Calculated properties

Formula  System  Theory  Remark  Result
free-standing Hf₀.₅Zr₀.₅O₂ slab (parent phase: monoclinic P21/c, orientation: (111), cation layers: 5)  Hf/Zr in alternate layers, double-sided adsorption, 6 H₂O per side, cell area 49 Å²  one-shot HSE06 on r2SCAN+rVV10 orbitals and geometries  this method missed its lab check; some molecules are loosely bound and turn easily; sensitive to the arrangement of H; the k-mesh can miss a band edge  ionisation energy (from the bulk band edge, face with the higher vacuum level) 6.87 eV; ionisation energy (from the bulk band edge, face with the lower vacuum level) 6.83 eV
free-standing (111) slab of polar orthorhombic (Pca21) HfO₂ with 5 cation layers  polar along c, 1 N_O (positive face) and 1 F_O (negative face) per 45 Å² surface cell  r2SCAN+rVV10  not checked against measurements; the k-mesh can miss a band edge  ionisation energy (polarization's positive face) 6.58 eV; ionisation energy (polarization's negative face) 6.96 eV; electron affinity (polarization's positive face) 2.16 eV; electron affinity (polarization's negative face) 2.54 eV; calculated band gap (counting any surface states) 4.42 eV
free-standing (001) slab of polar orthorhombic (Pca21) ZrO₂ with 6 cation layers  polar axis c, in-plane lattice relaxed, with areas as cut, with 1 × (OH⁻ added on the positive face and H⁺ added on the negative face) per 27 Å² cell  r2SCAN+rVV10  not checked against measurements; sensitive to the arrangement of H; the k-mesh can miss a band edge  ionisation energy (polarization's positive face) 6.41 eV; ionisation energy (polarization's negative face) 6.40 eV; electron affinity (polarization's positive face) 2.74 eV; electron affinity (polarization's negative face) 2.73 eV; calculated band gap (counting any surface states) 3.67 eV